Calculated properties

* gate stack of 4 nm HfO2 on 1.4 nm SiO2 with isolated Zr dopants in the HfO2: VASP (PBEsol, Makov-Payne) binding energy 0.000 eV, log10 of the threshold drift in mV -0.201, log10 of the gate leakage in A/cm² -4.50, log10 of the telegraph noise in µV 2.50
* Na4Li2SnO5 (space group I4mm, #107): r2SCAN+rVV10 formation energy -1.81 eV per atom
* CaLa4H14 (space group I4/m, #87): r²SCAN computed band gap 2.21 eV
* BaPdBiH (space group P3m1, #156): r2SCAN+rVV10 density 7.86 g/cm³, cohesive energy 3.52 eV/atom, states at Fermi level 0.437 per eV per atom